First-principles data

formula & space group & system & theory & remark & surface energy [J m-2] \\
\hline
Nb3Te(1 1 0) surface & Pm-3n & - & r²SCAN & - & 1.6 \\
Hf2CuGe4(1 3 1) surface & Cmcm & - & r2SCAN+rVV10 & - & 1.8 \\
Rb4Hf3S14(0 1 0) surface & C2/c & - & r2SCAN+rVV10 & - & 0.3 \\
Ca2Au6Si3(11-20) surface & R-3c & - & r²SCAN & - & 0.8 \\
AuCu3-type YSn3(2 2 1) surface & Pm-3m & - & r²SCAN & - & 0.5 \\
RbPt4Sn12(3 1 0) surface & Im-3 & - & r²SCAN & - & 0.7 \\
Ti3SnO8(1 1 -1) surface & P2 & - & r2SCAN+rVV10 & - & 1.4 \\
α-BaZn2As2 & Pnma & (001) surface & r²SCAN & - & 0.7 \\
LiCaBi & Pnma & (101) surface & r2SCAN+rVV10 & - & 0.8 \\
potassium aurate(III) & Pmmm & (0 1 0) surface & r2SCAN+rVV10 & may be polar & 1.2 \\
SrNb2Sb2O9(1 0 5) surface & I4/mmm & - & r²SCAN & - & 0.4 \\
SmZnAsO(1 0 2) surface & P4/nmm & - & r²SCAN & - & 0.8 \\